Simulation summary

PdHf$_{3}$O$_{8}$ in P2, No. 3
functional: GGA-PBEsol
magnetic moment per atom: 0.00 μB per atom

Hf4Zr2O11 in P-1
functional: r²SCAN
magnetic moment per atom: 0.00 μB per atom